Compound  Symmetry  Case  Method  Remark  Result
Sn5In7  Pmm2  -  SevenNet-0 (machine-learned potential)  doubtful: it relaxed to a cell whose proportions differ from the given one's by over 8%  E_f 0.00 eV per atom
Fe3Co2Ni3  P4mm  (110) surface, 6.9 Å film  DFT-PBEsol  -  surface formation energy 2.73 J/m^2
ZnNi2Co  R-3m  (10-10)-oriented surface, 5.8 Å film  DFT-r2SCAN  -  mean density of states in a window of roughly ±0.2 eV centred on EF 0.929 states/eV per atom; spin polarization near EF -61.32 %; largest local spin magnetic moment μ_spin 2.086 μB
Na3Fr2I5  C2/m  -  DFT-PBEsol  -  calculated direct band gap 3.299 eV
PtNaRbF6  P312  neutral F_i center, 27-atom cell, from the pure elements  SevenNet-0 (machine-learned potential)  -  formation energy E_f -0.32 eV
Au3O4  P21/c  Pd substituting for Au (site 2 of 2), 1 in 12  MACE-MPA-0 (machine-learned potential)  -  energy of substitution -0.77 eV
Ag2BaF8  I422  -  MN12-SX  -  calculated max. energy gap near EF 4.696 eV; calculated occupied-unoccupied gap 4.696 eV
MnFr3O4  Imm2  S_O center (6-fold site), 1 in 16  PBE0-1/3  -  calculated max. energy gap near EF 4.465 eV; calculated occupied-unoccupied gap 4.465 eV; net magnetic moment of the simulation cell (spin only) 8 μB; largest local spin magnetic moment μ_spin 1.750 μB
phi-In2Ag  I4/mcm  Al_In center, 6.25% Al  DFT-r2SCAN  doubtful: the k-mesh, or the interpolation on it, may be too coarse  mean density of states in a window of roughly ±0.4 eV centred on EF 0.344 states/eV per atom
hexagonal-diamond germanium  P6_3/mmc  Ru_Ge center, 1 in 48  DFT-r2SCAN  -  energy of substitution 1.13 eV
TiSiSb  P4/nmm  (100)-oriented surface, 5.4 Å film  vdW-DF-cx  -  calculated bandgap 0.00 eV
BaSe2O5 (barium diselenite)  C2/c  isolated sheet, 2 layers  r2SCAN+D3(BJ)  -  ionisation energy 6.49 eV